Simulation summary

According to sX-LDA, alpha′-InAg₃ [Pm3̄m, No. 221] has a density of states N(E) averaged over approximately EF ± 0.2 eV of 0.264 states/eV per atom and a mean magnitude of the group velocity on the Fermi surface of 14.14 10⁵ m/s.
At the DFT (PBEsol) level, the Zn(Ag) defect in AgRaSF [P4/nmm, No. 129] (sublattice concentration 1/8) shows a computed largest eigenvalue gap in the neighborhood of the Fermi level of 1.290 eV and a computed HOMO-LUMO energy gap ΔEHL of 0.000 eV.
According to HSE06 hybrid DFT, Fe₂CaSiP (100) [I4mm, No. 107] (film thickness 3.9 Å) has a net magnetic moment μ of 1.00 Bohr magnetons per atom.
According to HSE06 hybrid DFT, TaTiO₄ (010) [P2/c, No. 13] (film thickness 11.3 Å) has a computed band gap Eg of 1.82 eV.
At the r2SCAN+SOC level, Co2AuSi4 [R-3m] shows a density of states N(E) averaged over approximately EF ± 0.4 eV of 0.383 states/eV per atom.
At the N12 level, Pd₁₂VY₃ [P4/mmm, No. 123] shows a density of states N(E) averaged over approximately EF ± 0.4 eV of 0.551 states/eV per atom.
According to HSE06 hybrid DFT, the Li(Na) defect in NaC [Immm, No. 71] (sublattice concentration 1/16) (remark: doubtful: it includes the strain energy of another functional's geometry) has a substitutional energy of -0.17 eV.
According to r2SCAN meta-GGA, the Ge(Ga) defect in AlGaLa [P6₃/mmc, No. 194] (sublattice concentration 1/8) has a density of states N(E) averaged over approximately EF ± 0.4 eV of 0.504 states/eV per atom.
At the mBJ level, Ba2TeS4 [P21/m] shows a computed largest eigenvalue gap in the neighborhood of the Fermi level of 2.047 eV and a computed HOMO-LUMO energy gap ΔEHL of 2.047 eV.
According to DFT (PBEsol), a neutral Ti vacancy (site 2 of 3) in Ti5In2 [C2/m] (28-atom cell, Ti-rich) has a defect formation enthalpy ΔHf of 2.05 eV.
At the r2SCAN meta-GGA level, the (11-20) surface of TiVN [P3m1] (4.3 Å film) shows a density of states N(E) averaged over approximately EF ± 0.2 eV of 0.752 states/eV per atom.
At the DFT (PBEsol) level, Zn₆HgMgS₄Te₄ [Pm, No. 6] shows a mean separation ⟨d⟩ between magnesium and its 4 closest neighbors of 2.696 Å and a mean separation ⟨d⟩ between mercury and its 4 closest neighbors of 2.755 Å.
At the HSEsol level, the (100) surface of Au2Ag3 [Fdd2] (9.7 Å film) (remark: doubtful) shows a density of states N(E) averaged over approximately EF ± 0.2 eV of 0.220 states/eV per atom.
According to DFT (PBEsol), Ti₂TaO₆ (112̄0) [P3̄1m, No. 162] (film thickness 7.4 Å) has a work function Φ of 4.54 eV.
At the rVV10 level, a neutral I vacancy in ZrCl2I2 [P2/c] (30-atom cell, from the pure elements) shows a defect formation enthalpy ΔHf of 2.55 eV.
At the BEEF-vdW level, the P(Se) defect (site 1 of 2) in WNbS₃Se [P3m1, No. 156] (12.5% P-doped) (remark: doubtful: the cells may differ in a second way, such as a distortion that only some of them made, so their differences needn't come from the stated change) shows a density of states N(E) averaged over approximately EF ± 0.4 eV of 0.479 states/eV per atom.